Calculated properties

Within HSE06, a (101) slab of BaMn2Ge2 in I4/mmm (11.5 Å thick film) is found to have a magnetic moment of 1.56 μB/atom.
Within r²SCAN+D3(BJ)-ATM+SOC, a neutral Rh vacancy (site 1 of 3) in La2Rh4AlGe3 in P-4m2 (30-atom cell, from the pure elements) (remark: doubtful: it includes the strain energy of another functional's geometry) is found to have a formation energy of 2.00 eV.
A substitutional Pt impurity at the Si site in spinel dimagnesium silicate (substitution level 1/8) was studied in PBEsol+SOC, where its net spin moment of the cell equals 2.017 μB, its largest spin moment on one atom equals 1.034 μB and its largest orbital moment on one atom, in size equals 0.185 μB.
Within rVV10, a substitutional Zr impurity at the vanadium site in vanadium(IV) telluride in P-3m1 (substitution level 1/9) is found to have a density of states within about 0.4 eV of the Fermi level of 0.750 states/eV per atom, a spin polarisation near the Fermi level of 58.34 %, a net spin moment of the cell of 9.847 μB and a largest spin moment on one atom of 1.427 μB.
Sc4N2Se3 in C2/m was studied in PBEsol, where its bulk modulus equals 86 GPa.
YPTe in P21/m was studied in MGGAC, where its density of states within about 0.4 eV of the Fermi level equals 0.241 states/eV per atom.
Within HSE03, 6H-BaRuO3 in P63/mmc is found to have a density of states within about 0.4 eV of the Fermi level of 0.443 states/eV per atom.
Within r2SCAN, a (11-20) slab of SrPb2Te3 in P-3m1 (11.5 Å thick film) is found to have an ionization potential of 4.53 eV.